DFT results

With r²SCAN, we obtain for a Ga atom (bonded to 4 O; 3.20 Å from the defect) at interstitial H (charge -1; as a hydroxyl; nearest metals Zn at 2.4 Å, Ga at 2.5 Å, Ga at 2.6 Å, Zn at 2.7 Å and Ga at 3.0 Å) in a-GaZnO (Ga:Zn = 1:1) (remark: not checked against measurements; a learned potential made the glass; metals trap two of the electrons; includes a lasting rearrangement of the glass; without the cell's charged background, about 0.2 eV higher per unit of positive charge; with the core hole its sign may differ) an initial-state gallium 1s core-electron binding energy minus its mean value in the film without defects of 0.22 eV and a defect-induced initial-state shift in the Ga 1s binding energy of the same atom of 0.00 eV.
With r²SCAN, we obtain for a Ga atom (bonded to 4 O; 3.51 Å from the defect) at an O vacancy holding one H (charge -1; as H on metal; the missing O was bonded to 2 Ga and 2 Zn; nearest metals Zn at 1.6 Å, Ga at 1.8 Å, Ga at 2.1 Å, Zn at 2.2 Å and Ga at 3.2 Å) in a-GaZnO (Ga:Zn = 5:1) (remark: not checked against measurements; a learned potential made the glass; metals trap two of the electrons; without the cell's charged background, about 0.2 eV higher per unit of positive charge; with the core hole its sign may differ) an initial-state gallium 1s core-electron binding energy minus its mean value in the film without defects of 0.17 eV and a defect-induced initial-state shift in the Ga 1s binding energy of the same atom of -0.21 eV.
With r²SCAN, we obtain for a Ga atom (bonded to 4 O; 3.96 Å from the defect) at an O vacancy (charge +2; the missing O was bonded to 1 In and 2 Ga; nearest metals In at 2.4 Å, Ga at 2.5 Å, Ga at 2.6 Å, Ga at 2.8 Å and Ga at 3.2 Å) in amorphous In-Ga oxide (In:Ga = 1:2) (remark: not checked against measurements; a learned potential made the glass; includes a lasting rearrangement of the glass; without the cell's charged background, about 0.2 eV higher per unit of positive charge; with the core hole its sign may differ) an initial-state gallium 1s core-electron binding energy minus its mean value in the film without defects of -0.17 eV and a defect-induced initial-state shift in the Ga 1s binding energy of the same atom of -0.11 eV.
With r²SCAN, we obtain for a Ga atom (bonded to 4 O; 3.22 Å from the defect) at an O vacancy holding one H (charge -1; as H on metal; the missing O was bonded to 1 In and 2 Ga; nearest metals Ga at 1.6 Å, Ga at 1.6 Å, In at 2.3 Å, In at 3.4 Å and Ga at 3.6 Å) in a-InGaO (In:Ga = 1:1) (remark: not checked against measurements; a learned potential made the glass; metals trap two of the electrons, and in HSE06 such forms are almost never as stable as charge +1; without the cell's charged background, about 0.2 eV higher per unit of positive charge; with the core hole its sign may differ) an initial-state gallium 1s core-electron binding energy minus its mean value in the film without defects of -0.05 eV and a defect-induced initial-state shift in the Ga 1s binding energy of the same atom of -0.11 eV.
With r²SCAN, we obtain for a Ga atom (bonded to 4 O; 3.71 Å from the defect) at an O vacancy with one H 3.0 Å away (charge -1; as H on metal; the missing O was bonded to 3 Ga; the metals nearest to the vacant site are Ga at 1.5 Å, Ga at 1.8 Å, Ga at 2.3 Å, Ga at 3.2 Å and Ga at 3.5 Å) in amorphous Ga2O3 (remark: not checked against measurements; a learned potential made the glass; metals trap two of the electrons; without the cell's charged background, about 0.2 eV higher per unit of positive charge; with the core hole its sign may differ) an initial-state gallium 1s core-electron binding energy minus its mean value in the film without defects of 0.21 eV and a defect-induced initial-state shift in the Ga 1s binding energy of the same atom of -0.17 eV.